formula & symmetry & case & theory & remark & result \\
\hline
fragmentation pathway [GaH$_2$Br]⁺ → GaH$_2$ + [Br]⁺ (gas phase) & - & - & ωB97M-V//ωB97X-D3(BJ) & not checked against measurements & dissociation energy at 0 K 5.52 eV \\
Si(OEt)4 adsorbed on bare anatase TiO2(101) & - & undissociated, 0.52 molecules/nm² & r²SCAN+rVV10 & at best metastable, as a reacted form is lower in r2SCAN+rVV10 & net Bader charge on the adsorbate 0.09 e; vacuum level shift on adsorption -0.63 eV \\
SiH$_2$I on the Si-terminated (111) surface of CoSi$_2$ precovered with 6.3 I/nm² & - & 1.12 nm² of surface per periodic cell & r²SCAN+rVV10//rev-vdW-DF2 & the same calculation in rev-vdW-DF2 missed its lab check on clean surfaces & formation energy (against SiH4(g), HI(g) and H2(g)) -1.24 eV; change in adsorption energy from the clean surface (positive if weaker) 0.72 eV \\
zinc-blende GeSi & F-43m & interstitial Mg, ordered model, charge +2, no free-carrier scattering, 1e20 defects/cm³ & r²SCAN + T-matrix and Boltzmann transport & this method missed its lab check on dopants that give free carriers; the real, disordered material conducts heat much less well & reduction of the lattice thermal conductivity at 300 K 33 %; added thermal resistivity at 300 K 3.8 m K/kW \\
the gas-phase dissociative electron attachment e⁻ + Hacnac → CH3NHC(CH2)CHC(O)CH3 + H⁻ & - & parent molecule: 4-methylamino-3-penten-2-one & PBE0-D3(BJ)//ωB97X-D3(BJ) & not checked against measurements & thermochemical threshold energy at 0 K 3.15 eV \\
GaAs (F-43m) with Si on 3.12% of the As sites (6.9×10²⁰ cm⁻³) & - & periodic array of neutral dopants, at the undoped r2SCAN lattice, no spin-orbit coupling & DFT (r2SCAN) & the same calculation in HSE06 missed its lab check & calculated change in the band gap on doping (between the host-like band edges) -0.010 eV \\
Si & Fd-3m, cubic & (100) cleavage with As replacing Si atoms at the fracture plane, 1.69 As atoms/nm² (1 per 4 primitive surface cells), charge-neutral supercell, cleaved between atomic layers 1.36 Å apart & r²SCAN+rVV10 on r²SCAN geometries & not checked against measurements & change in the rigid work of separation per As atom (from the pure crystal's) -2.23 eV; peak traction (in rigid separation, estimated at r2SCAN's peak opening) 31.7 GPa; relative change in the peak traction (from the pure crystal's, estimated at r2SCAN's peak opening) -6.4 % \\
Y5Pd2In4 & Pbam & r2SCAN structure, axes c < a < b & r²SCAN + Boltzmann transport with a constant mean free path & not checked against measurements & transverse orbital magnetoresistance Δρ/ρ (averaged over three axes, with field times mean free path at 100 T nm) 3.6 %; transverse orbital magnetoresistance Δρ/ρ (averaged over three axes, with field times mean free path at 1000 T nm) 74 %; longitudinal orbital magnetoresistance Δρ/ρ (averaged over three axes, with field times mean free path at 100 T nm) 1.4 %; longitudinal orbital magnetoresistance Δρ/ρ (averaged over three axes, with field times mean free path at 1000 T nm) 18 % \\
bare Co(0001) surface & - & reaction MoO2Cl2 → MoOCl2* + O* at a full inhibitor layer of (dimethylamino)trimethylsilane (bound by SiMe3(NMe2) → SiC5H14N* + ½ H2; 2.0 per nm²), less one molecule per cell,, cell footprint 1.47 nm² & r²SCAN+rVV10 & - & Bader charge of the reacting Mo atom at the transition state 1.56 e; Bader charge of the reacting O atom at the transition state -1.06 e \\
the gas-phase reaction SiCl(CH3)3 + Si(OH)2(OSiH3)2 → Si(CH3)3(OSi(OH)(OSiH3)2) + HCl & - & second reactant: a molecular model of a geminal silanol; surface modeled: silica & ωB97X-D3(BJ) & - & activation entropy at 298 K and 1 bar (from separated reactants, singlet path) -213.0 J/(mol K); zero-point contribution to the activation enthalpy (from separated reactants, singlet path) 9.6 kJ/mol \\
CHCCHCHCHC dissociation into CHCCH and CHCHC on the Si-terminated (011) surface of IrSi (lattice axes b < a < c) & - & - & harmonic transition-state theory on RPBE//rev-vdW-DF2 & - & log10 of the forward rate constant in s⁻¹ (200 °C) -2.6; log10 of the forward rate constant in s⁻¹ (300 °C) 0.1; log10 of the forward rate constant in s⁻¹ (400 °C) 2.1; log10 of the backward rate constant in s⁻¹ (300 °C, per site at unit coverages) 2.7 \\
amorphous In-Ga-Zn oxide (In:Ga:Zn = 1:3:2) & - & O atom (neighbours Ga at 1.86 Å (which has 5 O), Ga at 1.89 Å (4 O), Zn at 2.02 Å (4 O); 2.46 Å from the defect) at interstitial H (charge 0; as H on metal; nearest metals Zn at 1.8 Å, Ga at 2.4 Å, Ga at 2.6 Å, Ga at 3.1 Å and Ga at 3.3 Å) & DFT (r2SCAN) & a learned potential made the glass; this form is never the stable one in HSE06 & isotropic ¹⁷O hyperfine coupling -30.2 MHz; principal ¹⁷O hyperfine value (smallest in size) -20.6 MHz; principal ¹⁷O hyperfine value (middle in size) -20.6 MHz; principal ¹⁷O hyperfine value (largest in size) -49.4 MHz \\
the reactant complex of the gas-phase protolysis SnCl2 + N2H4 → Sn(NH2NH)Cl + HCl & - & singlet & ωB97X-D3(BJ) & - & H-Cl distance (bond that the reaction forms) 2.55 Å; H-Cl Mayer bond order (bond that the reaction forms) 0.06 \\
interstitial H near the interface of amorphous SiO2 on amorphous InGaZnO4 (model 2) & - & 0.4 Å into the amorphous SiO2 from interface 2, bonded to 1 O at charge +1, bonded to 1 Zn at charge -1 & hybrid DFT (HSE06) & one site in one model; its depth differs with its charge & net spin moment (charge state -1) 0.00 μB; length of the H atom's shortest bond, to Zn (charge state -1) 1.506 Å; intrinsic atomic orbital (IAO) charge of the H atom (charge state -1) -0.44 e \\
InGaZnO4 (R3m) with Sc on 6.25% of the In sites (7.7×10²⁰ cm⁻³) & - & crystal with Ga and Zn in separate layers, periodic array of neutral dopants, at the undoped r2SCAN lattice, no spin-orbit coupling & DFT (r2SCAN) & not checked against measurements & number of free carriers per dopant in the host's bands 0.00 \\
vacuum-separated ZrO$_2$ (100) slab containing 2 cation planes and constructed from the non-centrosymmetric orthorhombic structure (space group Pca2_1) & - & top and bottom surfaces each losing 2 O per 26 Å² cell and gaining 2 F per O lost, polar direction c & one-shot HSE06 on r²SCAN+rVV10 orbitals and geometries & this method missed its lab check; the k-mesh can miss a band edge & ionisation energy (from the bulk band edge, mean of both faces) 10.36 eV \\
GaP & - & interstitial gallium, charge +2, spin 1/2, about Td symmetry, nucleus: P with 4 Ga at 2.33 to 2.37 Å, 4.57 Å from the atom with the most spin, mean of 12 alike & PBEsol on HSE06 geometries & the isotropic part lacks core polarization; in a test radical the isotropic part was over 25% off the all-electron value & isotropic ³¹P hyperfine coupling a 10.2 MHz; axial ³¹P hyperfine coupling b (A∥ = a + 2b) 2.07 MHz \\
SiHF adsorbed on Rh(211) & - & - & rev-vdW-DF2 & some starts fell apart, so it may be short-lived & shortest bond from adsorbate Si to surface Rh 2.29 Å; shortest bond from adsorbate H to surface Rh 1.70 Å; F-Si bond length within the adsorbate 1.61 Å; Si-H bond length within the adsorbate 1.76 Å \\
V_O in low-density a-InGaZnO$_4$ (5.24 g/cm³) & - & independent structural model 8 with 168 atoms & HSE06 + transition-state theory with r²SCAN prefactors & a learned potential made the glass; not checked against measurements & log10 of the defect's diffusivity in cm²/s (at 100 °C, Fermi level at the conduction band minimum, with trapping at charge 0) -24.2; log10 of the defect's diffusivity in cm²/s (at 200 °C, Fermi level at the conduction band minimum, with trapping at charge 0) -19.3; log10 of the defect's diffusivity in cm²/s (at 300 °C, Fermi level at the conduction band minimum, with trapping at charge 0) -16.1; log10 of the defect's diffusivity in cm²/s (at 400 °C, Fermi level at the conduction band minimum, with trapping at charge 0) -13.9 \\
polar orthorhombic (Pca21) ZrO$_2$ with Dy on 6.25% of the cation sites and compensating vacancies on 1.56% of the O sites & - & 0 GPa, one Zr$_{30}$Dy$_2$O$_{63}$ quasirandom supercell, lowest of the unconstrained ferroelectric switching paths found, 32 formula units & DFT (LDA) & not checked against measurements & switching barrier 23.1 meV per formula unit \\
amorphous indium gallium zinc oxide with an atomic ratio of In:Ga:Zn = 3:1:2 & - & O atom (bonded to 3 In at 2.12 to 2.23 Å), defect-free, melt-quenched sample 7 & DFT (r2SCAN) & such values missed their lab check; a learned potential made the glass & quadrupole coupling C_Q of ¹⁷O 2.16 MHz; field-gradient asymmetry η 0.64 \\
monoclinic HfO$_2$ & P2$_1$/c, monoclinic & palladium incorporated on the hafnium sublattice, charge 0, atom: Pd with 6 O at 1.96 to 2.16 Å, part of the defect & r²SCAN ΔSCF & such values missed their lab check, which had only other elements; less sure, as charge may have moved towards the hole & core-level Pd 3d binding-energy shift (relative to Pd on Hf's site at charge -2) 3.19 eV; final-state (screening) part of the Pd 3d shift (relative to Pd on Hf's site at charge -2) -0.82 eV \\
α-cristobalite SiO$_2$(101) surface with a single-silanol density of 4.9 nm⁻² & - & reaction O-MoCl4* + N2H4 → O-MoCl3(NHNH2)* + HCl (co-reactant's ligand exchange; following O-H* + MoCl5 → O-MoCl4* + HCl; the grafted Mo is bonded to one O of the surface), cell cross-section 1.63 nm² parallel to the surface & transition-state theory on HSE06-D3(BJ)//r²SCAN+rVV10 & r2SCAN+rVV10 missed its lab check on barriers; a lower path may exist & log10 of the rate of crossing the barrier in s⁻¹ (from the gas at 1 Torr, per free site, 400 °C) 1.4; log10 of the rate constant of crossing the barrier in s⁻¹ (from the adsorbed state, 100 °C) -5.7; log10 of the rate constant of crossing the barrier in s⁻¹ (from the adsorbed state, 200 °C) -1.9; log10 of the rate constant of crossing the barrier in s⁻¹ (from the adsorbed state, 300 °C) 0.6; log10 of the rate constant of crossing the barrier in s⁻¹ (from the adsorbed state, 400 °C) 2.3 \\
the aqueous equilibrium [Si(C2H3O2)(OH)4]⁻ ⇌ [SiO2(C2H3O2)(OH)]²⁻ + H2O + H⁺ & - & ligand, in any protonation state: acetate & DLPNO-CCSD(T)/CBS//B3LYP-D4 plus ωB97M-V/SMD solvation with no outer waters and a literature proton hydration energy & the same calculation in ωB97M-V/SMD missed its lab check; the method's mean absolute error on like measurements is 4.4 log units & pKa at 25 °C 25.4 \\
the gas-phase dissociative ionization e⁻ + Hf(NMe2)2(OMe) → Hf(NMe2)2 + OCH3⁺ (rearranged) + 2 e⁻ & - & - & r²SCAN-D4//ωB97X-D3(BJ) & not checked against measurements & thermochemical threshold energy at 0 K 12.58 eV \\
AlRu & Pm-3m, cubic & vacancy-mediated silver diffusion, on the Al sublattice, in a pair with one Al vacancy & PBEsol on r²SCAN geometries & the same calculation in r2SCAN missed its lab check; a structure wasn't relaxed in its final electronic state; a lower, disordered structure isn't counted; an upper bound; the vacancy wasn't relaxed in its final electronic state & activation energy of diffusion at a fixed vacancy concentration 3.12 eV \\
Ti(OiPr)4 adsorbed on bare NiSi(010), in the setting Pnma, whose b is the shortest axis & - & undissociated, 0.44 molecules/nm² & rev-vdW-DF2 & not checked against measurements; partly dissociated, with a bond stretched by over 18%; the thin slab distorts; the surface is metastable, as it has a lower form & adsorption energy (negative if bound) -2.97 eV \\
amorphous indium gallium zinc oxide with an atomic ratio of In:Ga:Zn = 10:1:1 & - & In atom (bonded to 5 O; 3.38 Å from the defect) at interstitial H (charge -1; as H on metal; nearest metals In at 1.8 Å, In at 2.7 Å, In at 2.7 Å, In at 3.1 Å and In at 3.1 Å) & DFT (r2SCAN) & not checked against measurements; a learned potential made the glass; usually not the lowest form at this charge; without the cell's charged background, about 0.2 eV higher per unit of positive charge; with the core hole its sign may differ & initial-state In 1s binding-energy shift (relative to its element's mean in the defect-free film) 0.25 eV; initial-state In 1s binding-energy shift (relative to the same atom without the defect) -0.03 eV \\
[Co(C$_2$H$_3$N$_3$)(H$_2$O)$_5$]2+ in water & - & octahedral, quartet, ligand bound by 1 ring N, protonated at ring N; ligand, in any protonation state: 1,2,3-triazole & ωB97M-V/SMD//B3LYP-D4 with no outer waters & - & Wiberg bond order from Co to the ligand's ring N 0.21; lowest Wiberg bond order from Co to water 0.15; highest Wiberg bond order from Co to water 0.16 \\
isolated neutral Co–Y atom pair & - & lowest state found, E(AB) − E(A) − E(B) & scalar-relativistic PBE0 & not checked against measurements & interaction energy (0.25 Å apart) 10697.7 eV; interaction energy (0.3 Å apart) 7010.9 eV; interaction energy (0.35 Å apart) 4653.3 eV; interaction energy (0.4 Å apart) 3234.0 eV; interaction energy (0.45 Å apart) 2320.3 eV; interaction energy (0.5 Å apart) 1690.4 eV \\
gas-phase ligand-exchange reaction Ir(CH2CHCH2)(CO)3 + AlCl3 → IrCl(CO)3 + Al(CH2CHCH2)Cl2 & - & - & PW6B95-D3(BJ)//ωB97X-D3(BJ) & not checked against measurements & reaction enthalpy at 298 K 68.9 kJ/mol \\
HCOO-covered Ir(211) & - & 1.09 nm² of surface per periodic cell & rev-vdW-DF2 & - & mean formation energy per adsorbate (0.9 per nm², against H2O(g), CH4(g) and H2(g)) 0.42 eV; mean formation energy per adsorbate (2.7 per nm², against H2O(g), CH4(g) and H2(g)) 0.43 eV; mean formation energy per adsorbate (3.7 per nm², against H2O(g), CH4(g) and H2(g)) 0.61 eV; mean formation energy per adsorbate (4.6 per nm², against H2O(g), CH4(g) and H2(g)) 0.71 eV; mean formation energy per adsorbate (5.5 per nm², against H2O(g), CH4(g) and H2(g)) 0.77 eV; mean formation energy per adsorbate (7.3 per nm², against H2O(g), CH4(g) and H2(g)) 1.16 eV \\